CSe2 (P4_2/mnm), at p = 1.5 GPa; TASK (remark: doubtful); hole mass (harmonic mean over directions) 0.714 m_e
C6H9BrN2Se2 (C2/c), using the C6H9BrN2S2 cell parameters; HSE06+D3 (remark: doubtful); hole mass (harmonic mean over directions) 3.084 m_e
Mg2Cd3SeSTe3 (C2221); GGA-PBEsol; hole mass (harmonic mean over directions) 0.311 m_e
MgCu2Sr2O2Se2 (I4/mmm); GAM; hole mass (harmonic mean over directions) 0.587 m_e
In2Au2Te3S (C2); AK13; hole mass (harmonic mean over directions) 0.300 m_e
Pb5Mg2S5Se2 (Cm); SCAN; hole mass (harmonic mean over directions) 0.270 m_e
BaKSb (F-43m); HSE06 (remark: doubtful); hole mass (harmonic mean over directions) 1.105 m_e
SiSb4Se7 (P-3m1); LDA (remark: doubtful: the gap is so narrow that the bands may be inverted); hole mass (harmonic mean over directions) 0.103 m_e
IrCdCsCl6 (P312); HSE06 (remark: doubtful); hole mass (harmonic mean over directions) 2.748 m_e
LiP3O8 (C2/m); LDA; hole mass (harmonic mean over directions) 1.673 m_e
ordered Cs1.5Rb0.5Se (Ibam); LDA (remark: doubtful); hole mass (harmonic mean over directions) 2.550 m_e
t-VLaO4, -1% [100] uniaxial strain; r²SCAN (remark: doubtful); hole mass (harmonic mean over directions) 1.521 m_e
CaAsS3 (R-3), using the CaPS3 cell parameters; rev-vdW-DF2; hole mass (harmonic mean over directions) 1.486 m_e
Ga2STe2 (Imm2), -1.5% equibiaxial strain in (100); r²SCAN (remark: doubtful: two programs disagree under PBEsol); hole mass (harmonic mean over directions) 0.323 m_e
WMgN2 (P6_3/mmc); GGA-PBEsol; hole mass (harmonic mean over directions) 0.365 m_e
LuKS2 (P6_3/mmc); r²SCAN; hole mass (harmonic mean over directions) 0.628 m_e; shear modulus (Hill average) 32.85 GPa; Young's modulus (Hill average) 81.05 GPa; elastic constant C11 103.4 GPa; elastic constant C12 30.91 GPa